First-principles data

Crystal; Space group; System; Method; Remark; Result
[As(C3H2O4)(OH)4]− in water; -; "trigonal bipyramidal, singlet, ligand bound by 1 carboxyl O; ligand, in any protonation state: malonate"; B3LYP-D4/C-PCM with 12 explicit outer waters; -; "mean bond length from As to the ligand's carboxyl O 2.013 Å; mean bond length from As to hydroxide 1.752 Å; number of hydrogen bonds donated to the outer waters 2; number of hydrogen bonds accepted from the outer waters 6"
a-InGaZnO4 obtained at a quenching rate of 3 K ps⁻¹; -; "O atom (bonded to 1 In, 1 Ga and 1 Zn; 3.89 Å from the defect) at interstitial H (charge +1; as a hydroxyl; nearest metals Zn at 2.4 Å, Zn at 2.5 Å, In at 2.7 Å, Ga at 2.7 Å and Zn at 2.8 Å)"; LAK on r2SCAN geometries; "such values missed their lab check; a learned potential made the glass; includes a lasting rearrangement of the glass"; quadrupole coupling C_Q of ¹⁷O 4.69 MHz
short-circuited metal-ferroelectric-metal capacitor of P4mm BaTiO3(001) with VO2-terminated SrVO3(001) as the metal; -; t_FE = 17 cation layers, BaO-terminated, cubic perovskite SrVO3 strained to the FE lattice, sharp interfaces, single domain; PBEsol with a finer k-mesh on r2SCAN+rVV10 geometries; "the same calculation in HSE06 missed its lab check; carriers spilled into the film in r2SCAN+rVV10, so barriers and fields reflect a pinned band edge, not the interface"; "electron barrier (interface that the polarization points away from) 0.37 eV; electron barrier (interface that the polarization points toward) -0.11 eV; hole barrier (interface that the polarization points away from) 1.45 eV; hole barrier (interface that the polarization points toward) 1.92 eV"
tungsten (W); Im-3m, No. 229; silicon on a lattice site (Si_W); DFT (PBEsol); this method missed its lab check; isotropic principal value of the elastic dipole (positive if it expands the crystal) -6.3 eV
I atom transfer from adsorbed AlFI to the Al-terminated Al3Ti(110) surface, leaving AlF*; -; -; harmonic transition-state theory on RPBE//rev-vdW-DF2; -; "log10 of the forward rate constant in s⁻¹ (200 °C) 10.8; log10 of the forward rate constant in s⁻¹ (300 °C) 11.2; log10 of the forward rate constant in s⁻¹ (400 °C) 11.5; log10 of the backward rate constant in s⁻¹ (300 °C, per site at unit coverages) 12.3"
monoclinic (P21/c) Hf0.5Zr0.5O2 with Er on 6.25% of the cation sites and compensating vacancies on 1.56% of the O sites; -; stress-free, one quasi-random Hf15Zr15Er2O63 cell; r2SCAN meta-GGA; not checked against measurements; energy relative to the polar Pca21 phase -47.2 meV per formula unit
gallium-doped wurtzite Al0.75Sc0.25N (50% of cation sites); -; stress-free, one Ga24Sc12Al12N48 SQS, most favourable unconstrained ferroelectric reversal path identified in a cell of 48 f.u.; HSE06 on r2SCAN+rVV10 geometries; -; computed band gap (at the transition state) 3.68 eV
Si(100)(2×1) saturated with one NH2/H pair per dimer (all NH2 on one side of the row); -; butanethiol adsorbed, 1.18 nm² periodic slab, gas held at 10 Pa; transition-state theory on rev-vdW-DF2//r2SCAN+rVV10; not checked against measurements; log10 of the equilibrium fractional coverage by the intact molecule, ignoring reactions (250 °C) -8.1
a-SiO2 with an OH site density of 4.1 sites/nm²; -; bis(cyclopentadienyl)cobalt adsorbed, surface cell area 1.45 nm²; HSE06-D3(BJ)//r2SCAN+rVV10; "not checked against measurements; one patch of a glass that a learned potential made; the slab has a lower form"; molecular adsorption energy (negative if bound) -0.98 eV
a free-standing (100) film of 6 cation layers cut from polar orthorhombic (Pca21) ZrO2; -; polar axis c, 1×2 cell, bare, doped with 1 Ge for Zr per 51 Å² cell, dopants in the outermost cation layer; one-shot HSE06 on r2SCAN+rVV10 orbitals and geometries; "not checked against measurements; the k-mesh can miss a band edge"; "ionisation energy (face near the dopants) 8.32 eV; ionisation energy (far face) 8.35 eV; electron affinity (face near the dopants) 3.09 eV; electron affinity (far face) 3.12 eV; computed band gap (counting any surface states) 5.23 eV"
ferroelectric orthorhombic hafnium oxide; -; arsenic at an interstitial site (As_i), each chemical potential set to the energy per atom of the pure element; rev-vdW-DF2 with HSE06 band edges; "a lower state may be missing; not checked against measurements"; "formation energy with Fermi level in mid gap 7.12 eV; most stable charge with Fermi level in mid gap 1 e"
La-doped 180° (010) domain wall (La on the Hf site) in the polar orthorhombic Pca2_1 phase of HfO2; -; defect at (0, 0, 0) of the nonpolar prototype cell, charge state -1, one per 106 Å² of a Pbca-type wall that reverses the tetragonal pattern and keeps polar-layer registry; PBEsol on r2SCAN+rVV10 geometries; "not checked against measurements; uncorrected for its images' field, which can attract the wall"; "binding energy to the wall (positive if they attract) 0.077 eV; size of its energy difference between the two domains 0.001 eV"
gas-phase dissociative electron attachment e⁻ + SiH3(iBu) → SiH2(iBu)⁻ + H; -; -; r2SCAN-D4//ωB97X-D3(BJ); not checked against measurements; thermochemical threshold energy at 0 K 2.61 eV
cubic diamond (carbon); -; chlorine on a lattice site (Cl_C); DD-RSH-CAM; a charge may not be stable; "transition level above valence band (+3/+2) 0.11 eV; transition level below conduction band (+3/+2) 5.45 eV; transition level above valence band (-1/-2) 5.42 eV; transition level below conduction band (-1/-2) 0.14 eV"
gas-phase reaction GeH2(thf) → GeH2 + THF; -; thf: tetrahydrofuran; ωB97M-V//PBE0-D3(BJ); not checked against measurements; "bond dissociation enthalpy at 298 K 74.2 kJ/mol; Gibbs energy of reaction at 298 K and 1 bar 34 kJ/mol; Gibbs energy of reaction at 500 K and 1 bar 7 kJ/mol; Gibbs energy of reaction at 700 K and 1 bar -20 kJ/mol"
unsupported 12-cation-layer ZrO2 (001) slab cleaved from the tetragonal P42/nmc phase; -; Miller indices referred to a 3.6 × 3.6 × 5.2 Å cell, clean surface; r2SCAN+rVV10; not checked against measurements; "surface energy (mean of both faces) 1.65 J/m²; energy relative to the bulk monoclinic (P21/c) phase 282.7 meV per cation; energy of the crystal that it was cut from relative to the bulk monoclinic (P21/c) phase 60.9 meV per cation; magnitude of the difference between its faces' vacuum levels 0.00 eV"
β-gallium oxide; C2/m, No. 12; vacancy on the oxygen sublattice (V_O), charge +1, spin 1/2, on the O site with 3 Ga at a mean 1.91 Å, about Cs symmetry, nucleus: O with 3 Ga at 1.83 to 1.96 Å, 3.23 Å from the atom with the most spin, mean of 2 alike; HSE06 hybrid DFT; this charge is never the stable one; net p spin on the atom (in its PAW sphere) 0.008 electrons
monoclinic (P21/c) ZrO2 with Sc on 6.25% of the cation sites and compensating vacancies on 1.56% of the O sites; -; clamped to the polar phase's (111) plane at -1% biaxial strain, in its own lowest orientation, one quasi-random Zr30Sc2O63 cell; r2SCAN meta-GGA; "not checked against measurements; the monoclinic phase is strongly distorted"; "mean static permittivity (at fixed strain) 24.5; static permittivity normal to the film (at fixed strain, with its long axis at about 55° to the film's normal, its twofold axis at about 55° to the film's normal and the normal within its acute angle) 22.3; mean optical permittivity 4.80; lowest principal static permittivity (at fixed strain) 17.3; middle principal static permittivity (at fixed strain) 23.8; highest principal static permittivity (at fixed strain) 32.4"
Al on N's site in a stack of amorphous HfO2 and amorphous SiO2 between TiN(001) electrodes with 1.7 more O per nm²; -; 2.3 Å from the electrode's outer plane at interface 1 (with the amorphous HfO2), at a site bonded to 5 Ti, 8.6×10¹³ per cm²; r2SCAN meta-GGA; "one site in one model; the defect moves or rebonds away from this site; includes another atom's leaving its site"; "length of the Al atom's shortest bond, to O 1.85 Å; Bader charge of the Al atom 2.50 e"
amorphous SiOCN with 11% H and one added Ru atom; -; E_F = (E_VBM + E_CBM)/2; HSE06 on r2SCAN geometries; "not checked against measurements; the glass is a bond-switching model"; most stable charge state 0.00 e
the reaction CC(O)O* → CO2* + C* on Ru(0001); -; -; rev-vdW-DF2; not checked against measurements; reaction energy (each species adsorbed separately) -0.34 eV
N at the Σ11 (113)[1-10] symmetric tilt grain boundary in fcc Cu; -; one solute atom per 0.85 nm²; DFT (PBEsol); the same calculation in r2SCAN missed its lab check; segregation energy from an interstitial site in bulk Cu (negative if bound) (most stable site) -0.63 eV
substitutional fluorine impurity (F_O) in amorphous In-Ga-Zn-O of composition In:Ga:Zn = 2:1:1; -; in place of an O atom that was bonded to four In atoms at 2.10, 2.17, 2.19 and 2.38 Å; DD-PBE0; "a learned potential made the glass; not checked against measurements; one site in one model; the ion has left its site, so it's more like an interstitial near a neutral vacancy"; transition level below conduction band (+1/-1) -0.33 eV
transition state (TS) of CH3CH2OH(g) + cyclo[NHSiH2NHSiH2](g) → CH3CH2OSiH2NHSiH2NH2(g); -; "singlet path; second reactant: a molecular model of a silazane ring of two Si; surface modeled: silicon nitride"; ωB97X-D3(BJ); -; "magnitude of the imaginary frequency 506 cm-1; total Hirshfeld charge on the first reactant's atoms 0.20 e"